[DFT (LDA)] Pb₃S₂Br₂(0 0 1) slab (space group C2/m), 7.6 Å film: computed band gap = 1.60 eV
[hybrid DFT (HSE06)] Nb4Ir4Ga2BiSb (space group I-4): computed band gap = 1.04 eV
[hybrid DFT (HSE06)] Ca₃TeC₃ (space group P-6m2): computed band gap = 1.46 eV
[hybrid DFT (HSE06)] U₄O₈BrCl₃, isolated sheet: computed band gap = 2.37 eV
[DFT (r2SCAN)] In2Se5 (space group I4/m), (100) surface, 3.6 Å film: computed band gap = 0.00 eV
[PBEsol0] Rb2Cd2OSe2 (space group P-1): computed band gap = 2.91 eV
[DFT (LDA)] KNa₂Au₃AsP (space group R3m) (remark: doubtful: the gap is so narrow that the bands may be crossed or inverted): computed band gap = 0.07 eV
[TM] HfTiMoC₂N (space group Imm2): computed band gap = 0.00 eV
[mBEEF] Hf₄ZrTiN₂ (space group C2/m): computed band gap = 0.00 eV
[optB88-vdW] SrRuGa(1 0 1) slab (space group P4/nmm), 11.3 Å film: computed band gap = 0.00 eV
[hybrid DFT (HSE06)] Cs₂CaClI₃(0 1 0) slab (space group Immm), 9.1 Å film: computed band gap = 4.46 eV
[DFT (r2SCAN)] Ni₂Cu₇(10-10) slab (space group P-31m), 3.7 Å film: computed band gap = 0.00 eV